PdSi (space group Pnma), 0.2 at.% excess Si by PBEsol + transition-state theory with r²SCAN vibrations (remark: the same calculation in r2SCAN missed its lab check on diffusion in compounds; a lower path may exist) -> -d ln D/d(1/k_BT) at 300 °C, D being the net-transport (not tracer) diffusivity of Si along b 1.35 eV, log10 of the mass-transport (non-tracer) diffusion coefficient of Si along the b axis in cm²/s at 100 °C -25.8, log10 of the mass-transport (non-tracer) diffusion coefficient of Si along the b axis in cm²/s at 300 °C -19.4, log10 of the mass-transport (non-tracer) diffusion coefficient of Si along the b axis in cm²/s at 400 °C -17.6
VSi₂ (space group P6₂22), 0.2 at.% excess Si by r²SCAN + transition-state theory with r²SCAN vibrations (remark: this method missed its lab check on diffusion in compounds; leaves out a mechanism that could be faster; a lower path may exist) -> Arrhenius activation energy of the basal-plane mass-transport diffusion coefficient of Si (not the tracer coefficient) at 300 °C 3.83 eV, log10 of the mass-transport (not tracer) diffusion coefficient of Si in cm²/s at 100 °C in the basal plane -51.2, log10 of the mass-transport (not tracer) diffusion coefficient of Si in cm²/s at 300 °C in the basal plane -33.2, log10 of the mass-transport (not tracer) diffusion coefficient of Si in cm²/s at 400 °C in the basal plane -28.2, basal-plane Arrhenius prefactor of the net-transport diffusivity of Si, not tracer 3 cm²/s, activation volume for net-transport (non-tracer) diffusion of Si in the basal plane 1.42 atomic volumes
W5Si3 (space group I4/mcm), stoichiometric crystal by PBEsol + transition-state theory with r²SCAN vibrations (remark: the same calculation in r2SCAN missed its lab check on diffusion in compounds; leaves out a mechanism that could be faster; a lower path may exist) -> Arrhenius activation energy of the basal-plane mass-transport diffusion coefficient of Si (not the tracer coefficient) at 300 °C 6.41 eV, log10 of the mass-transport (not tracer) diffusion coefficient of Si in cm²/s at 100 °C in the basal plane -83.5, log10 of the mass-transport (not tracer) diffusion coefficient of Si in cm²/s at 300 °C in the basal plane -53.3, log10 of the mass-transport (not tracer) diffusion coefficient of Si in cm²/s at 400 °C in the basal plane -45.0
HfSi (space group Pnma), 0.2 at.% excess Si by PBEsol + transition-state theory with r²SCAN vibrations (remark: the same calculation in r2SCAN missed its lab check on diffusion in compounds; a lower path may exist) -> E_a of the net-transport (non-tracer) diffusivity of Si along a at 300 °C 4.12 eV, log₁₀ of the a-axis Si diffusivity for net mass transport (not the tracer diffusivity) in cm²/s at 100 °C -57.1, log₁₀ of the a-axis Si diffusivity for net mass transport (not the tracer diffusivity) in cm²/s at 300 °C -37.7, log₁₀ of the a-axis Si diffusivity for net mass transport (not the tracer diffusivity) in cm²/s at 400 °C -32.3